Compound & Space group & System & Method & Remark & Result \\
\hline
Hf(OiPr)4 adsorbed on hydroxylated α-Al2O3(0001), with 15.3 bridging OH per nm² & - & coverage 0.73 per nm², intact & rev-vdW-DF2//r²SCAN+rVV10 & not checked against measurements; counts from the monomer, though the vapour can be largely dimers & adsorption energy (negative if bound) -1.92 eV \\
isolated Nb⁰–Au⁰ atom pair & - & lowest-energy electronic solution found & scalar-relativistic r²SCAN & - & highest occupied orbital energy (0.35 Å apart) -3.33 eV; highest occupied orbital energy (0.4 Å apart) -2.35 eV; highest occupied orbital energy (0.45 Å apart) -2.57 eV; highest occupied orbital energy (0.5 Å apart) -3.01 eV; highest occupied orbital energy (0.6 Å apart) -3.16 eV; highest occupied orbital energy (0.7 Å apart) -3.55 eV \\
pristine ($\bar{1}$11) facet of m-ZrO$_2$ & - & C atom (bonded to 3 H and C; one of 2 alike) of intact adsorbed Ru(EtCp)2, surface coverage 0.75 nm⁻² & PBEsol ΔSCF on r²SCAN+rVV10 geometries & not checked against measurements & core-level C 1s binding-energy shift (relative to C bonded to 3 H and C in gaseous Ru(EtCp)2) -0.29 eV \\
missing O atom with F added, near the boundary of amorphous HfO$_2$ on amorphous InGaZn$_4$O$_7$ & - & within non-crystalline InGaZn$_4$O$_7$, 0.6 Å from interface no. 1 & r²SCAN & one site in one model; a nearby site is lower; a lower state of another sort isn't counted; includes a wider rearrangement of the stack; a lower structure may be missing; not checked against measurements & binding energy (positive if bound) relative to a free F atom (Fermi level at the VBM of amorphous InGaZn4O7) 4.02 eV; binding energy (positive if bound) relative to a free F atom (Fermi level at mid-gap of amorphous InGaZn4O7) 4.69 eV; binding energy (positive if bound) relative to a free F atom (Fermi level at the CBM of amorphous InGaZn4O7) 5.35 eV \\
gaseous (COF)2 & - & name: oxalyl fluoride & ωB97X-D3(BJ) & - & C-F bond length 1.327 Å; C-O bond length 1.176 Å; C-C distance 1.539 Å \\
cubic BAs & F$\bar{4}$3m & O substituting for As (OAs), Q = -1 e, N$_{unpaired}$ = 2, off-site relaxation of O, free-carrier scattering omitted, N$_{defect}$ = 1 x 10^20 cm^-3 & HSE06 (partly with r²SCAN force constants) + T-matrix and Boltzmann transport & the same calculation in r2SCAN missed its lab check on dopants that give free carriers; leaves out scattering by the defect's spin or reorientation; from a small supercell, whose images affect the defect strongly & lattice thermal conductivity at 300 K (free paths limited by boundaries to 20 nm) 16.8 W/(m K); lattice thermal conductivity at 300 K (free paths limited by boundaries to 100 nm) 37.7 W/(m K); lattice thermal conductivity at 300 K (free paths limited by boundaries to 1000 nm) 64.8 W/(m K) \\
clean copper (111) surface & - & reaction benzotriazole → C6H5N3* (with its ring open), lateral cell area 0.88 nm², under 10 Pa of gas & transition-state theory on rev-vdW-DF2//r²SCAN+rVV10 & this method missed its lab check on sticking probabilities; with estimated vibrations & log10 of the rate constant of the reaction from the adsorbed state in s⁻¹ (250 °C) 3.7 \\
O vacancy that has trapped two H in amorphous In–Ga–Zn oxide of composition In:Ga:Zn = 4:2:3 & - & - & HISS & a learned potential made the glass; not checked against measurements; in r2SCAN it would probably ionise first at some sites; a larger cell would probably lower r2SCAN's barrier at some sites & standard deviation over sites of the lowest single-hop barrier (charge 0, from two H on metals to one H on metal and a hydroxyl) 0.47 eV \\
Cl adatom on freestanding monolayer 1T-ZrS$_2$ & - & - & rev-vdW-DF2 & a carrier spreads over the cell; its spin or shape changed in this method; not checked against measurements & binding energy of the free neutral atom to the sheet (positive if bound) 1.23 eV \\
PdSi & Pnma & Si on Pd's site paired with one Pd vacancy & RPBE & the same calculation in r2SCAN missed its lab check on diffusion in compounds & effective formation energy (stoichiometric crystal at 300 °C) 1.82 eV \\
bare NiAl(110) surface & - & C atom (bonded to 2 H, C and Ga; C-C 1.52 Å, C-Ga 2.10 Å; one of 2 alike) of intact adsorbed GaEt3, surface coverage 1.08 nm⁻² & r²SCAN ΔSCF on r²SCAN+rVV10 geometries & its lab check passed, but had no case like this; at best metastable, as a reacted form is lower & core-level C 1s binding energy (from the Fermi level, calibrated to one measured line) 283.29 eV \\
hydroxylated ($\bar{1}$11)-oriented monoclinic HfO$_2$ surface with 2.3 × 10¹⁴ terminal and 2.3 × 10¹⁴ bridging OH per cm² & - & band of the bend of OH bonded to two Hf (the higher in wavenumber of 2 such; 3 modes per cell), 1.3 nm² surface cell & PBEsol & such values missed their lab check in r2SCAN+rVV10 & harmonic wavenumber (intensity-weighted mean) 1145 cm-1 \\
isolated Sc⁰–Rh⁰ atom pair & - & b = 0 trajectory on the lowest electronic state found, as a function of relative translational energy & scalar-relativistic MP2 & not checked against measurements & distance of closest approach (at 100 eV) 1.003 Å; distance of closest approach (at 300 eV) 0.799 Å; distance of closest approach (at 1000 eV) 0.587 Å; distance of closest approach (at 3000 eV) 0.4026 Å \\
aqueous conversion of [Cu(H2O)4]⁺ (tetrahedral, singlet) to [Cu(H2O)3]⁺ (T-shaped, singlet) & - & balanced with H2O(l) & LC-ωPBE-D3(BJ)/SMD//B3LYP-D4 with no outer waters & not checked against measurements & standard Gibbs energy change at 25 °C -6.5 kJ/mol \\
a shorted capacitor of tetragonal (P4mm) PbZr0.5Ti0.5O3 (001) between Ag(001) electrodes & - & 17 cation planes thick, ending in (Zr,Ti)O2, ordered alloy, fcc Ag strained to fit the film, abrupt single-domain model & LDA on r²SCAN+rVV10 geometries & not checked against measurements; sensitive to the k-mesh; a band edge is near the Fermi level in r2SCAN+rVV10, so carriers may spill into the film & out-of-plane electric field in the film (negative if it opposes the polarization) -4.5 MV/cm \\
β-Ga2O3 & C2/m & P on O's site, threefold (two tetrahedral Ga neighbors) O site, charge +1, P relaxed off the site, no free-carrier scattering, 1e20 defects/cm³ & r²SCAN + T-matrix and Boltzmann transport & this method missed its lab check on dopants that give free carriers; the defect's scattering is probably a little low; the longest shear waves are probably too slow & mean phonon-defect scattering rate from the force-constant change alone (1 THz) 0.30 ns⁻¹ \\